PBEsol ΔSCF on r2SCAN+rVV10 geometries gives an O atom (in C5H3F6O2; bonded to C, and to Si of the surface; accepting an H bond from O) of reacted hexafluoroacetylacetone (enol) (turned into C5H3F6O2 (with H from the slab, on Si)) on silicon (100) surface in the 2×1 reconstruction with one hydrogen atom bonded to each dimer atom (coverage 0.85 per nm²) (remark: not checked against measurements; other products may be lower) a core-level O 1s binding-energy shift (relative to O bonded to C in gaseous Hhfac) of -1.87 eV.
LAK ΔSCF on r2SCAN geometries gives an O atom (of a hydroxyl; neighbours Ga at 1.92 Å (which has 4 O), In at 2.21 Å (5 O); H at 0.992 Å; 0.99 Å from the defect) at interstitial H (charge -1; as a hydroxyl; nearest metals Ga at 2.5 Å, Zn at 2.7 Å, In at 2.8 Å, In at 3.1 Å and In at 3.1 Å) in low-density non-crystalline InGaZnO4 (mass density 4.75 g/cm³) (remark: a learned potential made the glass; metals trap two of the electrons, and in HSE06 such forms are almost never as stable as charge +1; includes a lasting rearrangement of the glass; without the cell's charged background, about 0.2 eV higher per unit of positive charge) an O 1s chemical shift in binding energy, referenced to the average of all O sites in the defect-free film of 1.53 eV.
PBEsol ΔSCF on r2SCAN+rVV10 geometries gives an O atom (bonded to C, and to Ru of the surface) of intact adsorbed HCOOH on bare Ru(0001) surface (coverage 0.99 per nm²) (remark: not checked against measurements; at best metastable, as a reacted form is lower) an O 1s core-electron binding energy shift (ΔCEBE) relative to O bound to C in an isolated HCOOH molecule once the adsorbate-free substrate's work function is added of -1.44 eV.
PBEsol ΔSCF on r2SCAN+rVV10 geometries predicts that an O atom (bonded to C, and to Ru of the surface; one of 2 alike) of intact adsorbed Co(CO)3(NO) on clean (110) surface of RuAl (coverage 1.00 per nm²) (remark: not checked against measurements; at best metastable, as a reacted form is lower) has an O 1s core-electron binding energy shift (ΔCEBE) relative to O bound to C in an isolated Co(CO)3(NO) molecule once the adsorbate-free substrate's work function is added of -4.25 eV.
r2SCAN ΔSCF gives an O atom (neighbours In at 2.12 Å (which has 4 O), In at 2.14 Å (5 O), In at 2.17 Å (6 O)) in amorphous In2O3 (defect-free, quenched sample 3) (remark: not checked against measurements; a learned potential made the glass) an O 1s chemical shift in binding energy, referenced to the average of all O sites in the defect-free film of -0.27 eV.
PBEsol ΔSCF on r2SCAN geometries gives C on Si's site next to interstitial Li in α-quartz SiO2 (P3221) (charge -1, atom: O with 1 C at 1.36 Å and 1 Si at 1.64 Å, 1.4 Å from the defect) (remark: such values missed their lab check) an O 1s core-level shift (CLS) referenced to the ideal bulk crystal of -0.67 eV.
r2SCAN ΔSCF predicts that an O atom (neighbours Ga at 1.85 Å (which has 5 O), Ga at 1.93 Å (6 O), In at 2.31 Å (5 O); 2.59 Å from the defect) at interstitial H (charge -1; as H on metal; nearest metals In at 1.9 Å, In at 2.0 Å, Zn at 2.8 Å, In at 2.9 Å and Ga at 3.2 Å) in amorphous In-Ga-Zn-O (In:Ga:Zn = 1:4:1) (remark: not checked against measurements; a learned potential made the glass; usually not the lowest form at this charge; without the cell's charged background, about 0.2 eV higher per unit of positive charge) has an O 1s chemical shift in binding energy, referenced to the average of all O sites in the defect-free film of -1.05 eV.
HSE06 ΔSCF on r2SCAN geometries predicts that the O atom (of those within 4 Å) whose 1s level changes most at interstitial H (charge -1) in amorphous In-Ga-Zn-O (In:Ga:Zn = 3:1:1) (remark: not checked against measurements; a learned potential made the glass; without the cell's charged background, about 0.2 eV higher per unit of positive charge; most sites include a lasting rearrangement of the glass; most sites probably have a lower form) has an average O 1s binding energy shift of 16 sites with respect to the O average in the defect-free film of -0.40 eV, a minimum ΔEB(O 1s) over 16 sites, referenced to the mean for O in the defect-free film of -0.92 eV and an O 1s binding energy minus its mean over O atoms in the defect-free film, highest of 16 sites of 0.72 eV.
r2SCAN ΔSCF on r2SCAN+rVV10 geometries predicts that an O atom (in ClMoO2; bonded to Mo) of the adsorbed product of the step O-H* + MoO2Cl2 → O-MoO2Cl* + HCl on (010)-oriented β-Ga2O3 with a hydroxylated surface (terminal OH: 5.8 × 10¹⁴ cm⁻², bridging OH: 5.8 × 10¹⁴ cm⁻²) (coverage 0.73 per nm²) (remark: not checked against measurements; the product may have lower forms) has an O 1s binding energy shift relative to O bonded to Mo in gas-phase MoO2Cl2 of -2.24 eV, an initial-state contribution to the O 1s core-level shift relative to O bonded to Mo in gas-phase MoO2Cl2 of -0.77 eV and a final-state term of ΔBE(O 1s) vs. gas-phase MoO2Cl2 (reference O bonded to Mo) of -1.47 eV.
r2SCAN ΔSCF on r2SCAN+rVV10 geometries predicts that an O atom (in C5CrO5; bonded to C; one of 4 alike) of reacted Cr(CO)6 (split into C5CrO5 (on Al and Ni) and CO (on Ni)) on clean (110) surface of NiAl (coverage 1.08 per nm²) (remark: not checked against measurements; other products may be lower) has an O 1s core-electron binding energy shift (ΔCEBE) relative to O bound to C in an isolated Cr(CO)6 molecule once the adsorbate-free substrate's work function is added of -3.16 eV, an initial-state contribution to the O 1s core-level shift relative to O bonded to C in gas-phase Cr(CO)6, with the work function of the adsorbate-free surface added of -0.71 eV and a final-state contribution to the O 1s core-level shift relative to O bonded to C in gas-phase Cr(CO)6, with the work function of the adsorbate-free surface added of -2.45 eV.
HSE06 ΔSCF predicts that an O atom (bonded to 2 Si at 1.62 Å with an angle of 135°; 2.0 Å from the defect's centre; 3.0 Å into the amorphous SiO2 from the interface) at a Si dangling bond (backed by three O) with added F (charge 0; 3.9 Å into the amorphous SiO2 from the interface) in a stack of (001)Si/SiO2 structure (model no. 3) (remark: atoms' shifts narrowly missed their lab check; one small model of the interface) has an O 1s CLS vs. mean BE inside defect-free a-SiO2 of 0.08 eV.
r2SCAN ΔSCF on r2SCAN+rVV10 geometries predicts that an O atom (in C3H7O2; bonded to H and C) of reacted EtCOOH (turned into C3H7O2 (with H from the slab, on Si)) on (100)-oriented Si0.5Ge0.5 in the 2×1 dimer reconstruction with one chemisorbed H at every dimer atom (coverage 0.82 per nm²) (remark: not checked against measurements; one random arrangement of the alloy; other products may be lower) has a core-level O 1s binding-energy shift (relative to O bonded to H and C in gaseous EtCOOH) of -2.40 eV, an initial-state part of the O 1s shift (relative to O bonded to H and C in gaseous EtCOOH) of -0.52 eV and a final-state (screening) part of the O 1s shift (relative to O bonded to H and C in gaseous EtCOOH) of -1.88 eV.
HSE06 ΔSCF on r2SCAN geometries gives P on the Si site adjacent to O on the N site in β-N4Si3 (No. 176) (charge -2, on the N site with 3 Si at 1.73 Å, atom: O with 2 Si at 1.63 Å, part of the defect) (remark: such values missed their lab check) a ΔEB(O 1s) relative to O_N (q = +1) of -3.41 eV.
HSE06 ΔSCF predicts that an O atom (bonded to 2 Si at 1.64 Å with an angle of 129°; 3.0 Å from the defect's centre; 1.5 Å into the amorphous SiO2 from the Si/SiO2 interface at the channel's upper face) at a Si dangling bond (backed by three Si, a centre of the Pb family) (charge 0; spin moment 1 μB; 0.9 Å into the Si from the Si/SiO2 interface at the channel's upper face) in a stack of HfO2 on SiO2/Si(110) (remark: atoms' shifts narrowly missed their lab check; one small model of the interface; the mean of any spin-split line) has an O 1s CLS vs. the same atom with the defect absent of 0.09 eV.
HSE06 ΔSCF on r2SCAN geometries gives an O atom (neighbours Ga at 1.82 Å (which has 3 O), Zn at 1.93 Å (4 O), In at 2.08 Å (5 O); 2.62 Å from the defect) at an O vacancy holding one H (charge +1; as H on metal; the missing O was bonded to 1 In and 2 Ga; nearest metals Ga at 1.8 Å, In at 1.9 Å, Ga at 2.2 Å, Ga at 3.6 Å and Ga at 3.7 Å) in amorphous In-Ga-Zn-O (In:Ga:Zn = 1:2:1) (remark: not checked against measurements; a learned potential made the glass; includes a lasting rearrangement of the glass; without the cell's charged background, about 0.2 eV higher per unit of positive charge) an O 1s chemical shift in binding energy, referenced to the average of all O sites in the defect-free film of -0.15 eV.
HSE06 ΔSCF on r2SCAN+rVV10 geometries gives an O atom (bonded to C and Al; accepting 2 H bonds from N) of intact adsorbed AlMe2(OiPr) on AlN(0001), with NH2 on three in four of the top Al atoms and NH3 on the rest (coverage 1.00 per nm²) (remark: not checked against measurements; the slab has an unscreened polarization field) a chemical shift ΔEb of the O 1s photoelectron line, taking O attached to C and Al in gas-phase AlMe₂(OiPr) as zero of -1.95 eV.